rev-vdW-DF2 run on Ge2SbScTe5 (P3m1), on the lattice of Ge2SbGaTe5 finished: computed band gap = 0.31 eV